Calculated properties

compound & symmetry & case & functional & remark & result & experiment \\
\hline
Cl3 F1 Rb2 V1 & No. 71 & - & DFT-HSE06 & not the ground state; without LO-TO splitting & maximum zone-center phonon frequency (no LO-TO splitting) 340 cm⁻¹ & - \\
CdAs$_2$ (cadmium diarsenide) & No. 98 & -0.8% strain applied along the [110] axis & DFT-PBEsol & without LO-TO splitting & maximum zone-center phonon frequency (no LO-TO splitting) 254 cm⁻¹ & - \\
Cs1 Li1 Na1 Sb1 & No. 160 & - & PET-OMAD-S+D3(BJ) (machine-learned potential) & - & shear modulus (VRH average) 6.31 GPa; Hill Young's modulus E$_H$ 16.62 GPa; C$_{11}$ 41.35 GPa; C$_{12}$ 7.82 GPa; C$_{13}$ 4.54 GPa; C$_{33}$ 24.59 GPa & - \\
Hf1 Pt2 S3 Se3 & No. 8 & - & r2SCAN+D3(BJ)-ATM+SOC & - & harmonic average of the effective mass of holes over crystal directions 0.482 mₑ & - \\
Ge2 Hf2 Nb1 Ta1 & No. 115 & - & revTPSS & - & density of states N(E) averaged over approximately E$_F$ ± 0.2 eV 0.361 states/eV per atom & - \\
BaMg2InGa & Fmm2 & - & DFT (LDA) & - & density of states N(E) averaged over approximately E$_F$ ± 0.4 eV 0.551 states/eV per atom & - \\
O3 Pt1 Sr1 & No. 182 & - & r2SCAN+D3(BJ) & - & ΔE$_f$ -1.72 eV per atom & - \\
Ga3AlN2P2 & Cm & +1.5% uniaxial strain along [010] & DFT-r2SCAN & without LO-TO splitting & maximum zone-center phonon frequency (no LO-TO splitting) 573 cm⁻¹ & - \\
Cu2 Ir1 Mn1 & No. 139 & - & DFT-PBEsol & - & total magnetic moment per atom 0.93 μB per atom & - \\
Ba1 Ru1 & No. 194 & - & TM & - & density of states N(E) averaged over approximately E$_F$ ± 0.2 eV 1.508 states/eV per atom; average band velocity magnitude at E$_F$ 3.340 10⁵ m/s & - \\
Pd3 Pt6 Sc1 Y2 & No. 12 & biaxial ε$_∥$ = +0.75%, (010) plane & DFT-r2SCAN & - & theoretical VBM–CBM gap 0.00 eV & - \\
B1 Ga3 P4 & No. 115 & biaxial ε$_∥$ = +0.75%, (001) plane & DSH & - & theoretical VBM–CBM gap 1.50 eV & - \\
Al1 Fe2 Pt2 & No. 12 & - & DFT-PBEsol & - & total magnetic moment per atom 1.11 μB per atom & - \\
SrRu2GeAs & I4mm & +3% biaxial strain in the (001) plane & LDA (VWN) & - & density of states N(E) averaged over approximately E$_F$ ± 0.2 eV 0.478 states/eV per atom & - \\
Ag2 Se2 Sn1 Te1 & No. 36 & - & r2SCAN+SOC & doubtful: it includes the strain energy of another functional's geometry & ΔE$_f$ -0.23 eV per atom & - \\
wurtzite silicon carbide & - & applied [11$\bar{2}$0]–[1$\bar{1}$00] shear of +4.5% & DFT-r2SCAN & - & theoretical smallest direct gap 4.295 eV & unstrained SiC (3C, F-43m): smallest direct gap = 6.0 eV (298 K) \\